DFT results

Formula & Space group & Functional & Result \\
\hline
ordered MnSe0.25S0.75 & P4/mmm & r2SCAN+rVV10 & highest hole effective mass in any crystal direction 1.86 m₀; energy separation between the highest and second-highest valence bands at the VBM k-point 0.10 eV; smallest splitting between the lowest and next conduction bands near the conduction band minimum 0.00 eV; minimum VB1–VB2 splitting over states near the VBM 0.04 eV \\
PbBI5 & I-4 & r2SCAN+rVV10 & highest hole effective mass in any crystal direction 4.40 m₀; energy separation between the highest and second-highest valence bands at the VBM k-point 0.45 eV; smallest splitting between the lowest and next conduction bands near the conduction band minimum 0.08 eV; minimum VB1–VB2 splitting over states near the VBM 0.37 eV; limited electron DOS mass 2.28 m₀ \\